Q: What does HSE give for Pb substituting for Ti in Ti2AlC MAX phase [P63/mmc] (1 in 16)?
A: The electronic density of states near the Fermi level (within about 0.4 eV) is 0.273 states/eV per atom.

Task: estimate the HSE result for a Va(Ga)⁰ center (next to 8 Ga and 4 Sc) in tetragonal Sc-Co-Ni-Ga compound Sc2CoNiGa10 [#123] (28-atom cell, from the pure elements) (remark: doubtful: it includes the strain energy of another functional's geometry).
Answer: formation energy E_f 1.17 eV

Q: What does r²SCAN give for H-phase Ti2AlN?
A: The electronic density of states near the Fermi level (within about 0.4 eV) is 0.426 states/eV per atom.

Task: estimate the GGA-PBEsol result for the (110) surface of tetragonal Ti-Rh-Pd compound Ti3Rh2Pd [#123] (6.1 Å film).
Answer: WF 4.29 eV

Q: What does PBEsol+DMFT give for a Fe(Rh) center in cubic Sc-Hf-Rh-Zn compound ScHfRhZn [#216] (1 in 8)?
A: The largest long-lived d-shell local moment in the paramagnetic state is 0.382 μB and the instantaneous d-shell moment (maximum over sites) is 1.806 μB.

Task: estimate the GGA-PBEsol result for the (110) surface of cubic FrK2As (francium potassium arsenide) [#225] (11.7 Å film).
Answer: surface formation energy 0.23 J/m^2

Task: estimate the r2SCAN+SOC result for the (100) surface of CaPtPdGa2 [P4/nmm] (6.1 Å film).
Answer: WF 3.76 eV

Q: What does r²SCAN give for a Te(Se) center (site 1 of 3) in orthorhombic Cu3SbSe4 [#31] (1 in 16)?
A: The substitution energy E_sub is 0.41 eV.

Q: What does HSE06+D3(BJ) give for a Va(Sn)⁰ center in monoclinic Cd2SnBr6 (cadmium tin bromide) [#12] (36-atom cell) (remark: doubtful)?
A: The calculated maximum bandgap in the neighbourhood of the Fermi energy is 1.538 eV.

Q: What does HSEsol+SOC give for the (100) surface of triclinic CsTiSeS2 [#2] (10.8 Å film)?
A: The calculated minimum vertical band gap is 1.905 eV.

Task: estimate the GGA-PBEsol result for the (010) surface of monoclinic RbSb (rubidium antimonide) [#14] (10.7 Å film).
Answer: EA 2.87 eV

Q: What does rev-vdW-DF2 give for Si4TeS7 [P1]?
A: The volume is 25.8 Å3/atom.

Task: estimate the r²SCAN result for monoclinic Y5TaNbO12 (yttrium tantalum niobium oxide) [#5].
Answer: calculated density 5.927 g/cm³, average distance from each atom to its closest neighbor 2.125 angstrom, lattice parameter along the a axis 12.36 angstrom, b 5.868 angstrom, cell parameter along the c axis 7.372 angstrom and conventional unit cell angle β 107.5 °

Task: estimate the optB88-vdW result for the (11-20) surface of Sr3Ca5 [R-3m] (8.0 Å film).
Answer: WF 2.56 eV

Q: What does r²SCAN give for the (100) surface of orthorhombic NaOsO3 (sodium osmium oxide) [#62] (8.0 Å film)?
A: The average distance from each atom to its closest neighbor is 1.969 angstrom, the distance between the top and bottom atomic planes of the slab is 7.468 angstrom and the shortest nearest-neighbor distance is 1.772 angstrom.

Task: estimate the PET-MAD-S 1.6 (machine-learned potential) result for Ta3MoC4 [Pm-3m].
Answer: G_VRH 143.0 GPa, modulus of elasticity (Hill average) 365.2 GPa, maximum phonon frequency at Γ (simulation cell) 551.3 cm⁻¹, TaC–MoC mixing energy (Fm-3m endmembers as reference) -0.857 meV atom⁻¹, polycrystalline Poisson's ratio ν (Hill average) 0.277 and polycrystalline P-wave velocity 5.951 km s⁻¹

Task: estimate the r²SCAN result for a Sb(Ta) center in trirutile Ta2VO6 (1 in 8) (remark: not the ground state).
Answer: total spin moment per cell 10 μB and maximum atom-resolved spin moment 2.006 μB

Task: estimate the GGA-PBEsol result for hexagonal V-Au compound VAu3 [#194] (remark: not the ground state).
Answer: net magnetic moment μ 0.63 μB/atom

Q: What does r2SCAN+D3(BJ) give for monoclinic TiZrSeO5 [#6]?
A: The volume is 12.6 Å3/atom.

Task: estimate the GGA-PBEsol result for an Au(Cd) center in tetragonal LiCd2GaS4 (lithium cadmium gallium sulfide) [#121] (1 in 8) (remark: doubtful).
Answer: total spin moment per cell 0.331 μB and maximum atom-resolved spin moment 0.089 μB

Task: estimate the HSE result for a Te(i)⁰ center in monoclinic Cd5HgSe4Te2 [#8] (36-atom cell).
Answer: maximum atomic displacement in the host lattice 1.842 angstrom

Task: estimate the HSEsol result for the (001) surface of Ag4Si [P-421c] (8.6 Å film).
Answer: WF 4.25 eV

Q: What does GGA-PBEsol give for a Br(Se) center (site 1 of 2) in rhombohedral Sc8C3Se4O [#166] (1 in 8)?
A: The electronic density of states near the Fermi level (within about 0.4 eV) is 0.313 states/eV per atom.

Task: estimate the r2SCAN+SOC result for the (10-10) surface of MgScGa [P63/mmc] (16.4 Å film).
Answer: surface formation energy 1.67 J/m^2

Task: estimate the r²SCAN result for a Te(i)⁰ center in tetragonal CaLa4Te5 (calcium lanthanum telluride) [#87] (30-atom cell, from the pure elements).
Answer: formation energy E_f 1.64 eV

Task: estimate the GGA-PBEsol result for the (010) surface of triclinic Ti-Ta-Nb compound Ti2TaNb3 [#2] (5.3 Å film).
Answer: surface formation energy 2.50 J/m^2

Task: estimate the HSE result for the (001) surface of monoclinic InAlSe2 (indium aluminum selenide) [#15] (9.8 Å film).
Answer: calculated energy gap 1.92 eV

Q: What does HSE give for Al substituting for Si (site 1 of 4) in Ge2Si [Pmm2] (1 in 16) (remark: doubtful: it includes the strain energy of another functional's geometry)?
A: The substitution energy E_sub is 0.58 eV.

Task: estimate the WC result for MoAl5 [P6322].
Answer: electronic density of states near the Fermi level (within about 0.4 eV) 0.192 states/eV per atom

Q: What does HSE give for the (101) surface of tetragonal Sn4SbAs2 [#121] (15.7 Å film)?
A: The electronic density of states near the Fermi level (within about 0.2 eV) is 0.302 states/eV per atom.

Q: What does HSE give for a N(O) center (next to 1 Mg, 2 Sn and 1 Zn) in monoclinic MgZn3Sn2O8 (magnesium zinc tin oxide) [#12] (1 in 16) (remark: doubtful)?
A: The calculated maximum bandgap in the neighbourhood of the Fermi energy is 1.797 eV.

Q: What does r²SCAN give for a Ni(Fe) center in cubic Sc-Fe-Pt compound Sc2FePt [#225] (1 in 8) (remark: doubtful)?
A: The total spin moment per cell is 4.606 μB and the maximum atom-resolved spin moment is 1.666 μB.